Calculated properties

Li2BaTe2 in I4/mmm was studied in rSCAN, where its hole effective mass (harmonic mean over directions) equals 0.531 m₀. Within GGA-PBEsol, IrNi in Pmmn is found to have a lowest optical phonon frequency at Γ (imaginary shown as negative) of 139.3 cm-1, an e-ph coupling constant of 0.278 and an electronic mean free path at T = 300 K of 6.328 nm. GePbN2O in Cm was studied in PET-MAD-S 1.6+D3(BJ) (machine-learned potential) (remark: without LO-TO splitting), where its ω_max(Γ) equals 778 cm-1. GaAl2As2Bi in I-4m2 (at the lattice parameters of GaAl2As2Sb) was studied in r²SCAN, where its average nearest-neighbor distance ⟨dNN⟩ equals 2.501 angstrom and its average Bi-site bond length (4 nearest neighbors) equals 2.656 angstrom.